ωB97M-V//ωB97X-D3(BJ) gives the gas-phase dissociation AsH(tBu)⁺ (rearranged) → AsH + tBu⁺ (remark: not checked against measurements) a dissociation energy at 0 K of 1.20 eV.

ωB97M-V//ωB97X-D3(BJ) predicts that the gas-phase dissociation GeCl2(NEt2)⁻ → GeCl2⁻ + NEt2 (remark: not checked against measurements) has a dissociation energy at 0 K of 2.79 eV.